DFT results

| Crystal | Symmetry | Method | Result |
|---|---|---|---|
| LaPd$_{2}$Al$_{8}$ | C2/m | r2SCAN | average La Bader charge 1.30 e; average Pd Bader charge -3.33 e; average Al Bader charge 0.67 e |
| RaMn2Cm2O7 | I4/mmm | r²SCAN+U | average Ra Bader charge 1.60 e; average Mn Bader charge 1.77 e; Bader partial charge averaged over Cm sites 2.09 e; average O Bader charge -1.33 e |
| Y$_{3}$MgIr$_{2}$PtZn$_{2}$ | Amm2 | r2SCAN | average Y Bader charge 1.69 e; average Mg Bader charge 1.49 e; average Ir Bader charge -2.26 e; average Pt Bader charge -2.06 e; average Zn Bader charge 0.01 e |
| V3Ni12Al | P4/mmm | r2SCAN | average V Bader charge 1.15 e; average Ni Bader charge -0.45 e; average Al Bader charge 2.01 e |